formula & symmetry & functional & remark & ΔE_mix vs. Cmc21 MoP2 and Cmc21 MoAs2 [meV/atom] \\
\hline
MoAsP & P1 & LDA & doubtful: it includes the strain energy of another functional's geometry & 22.06 \\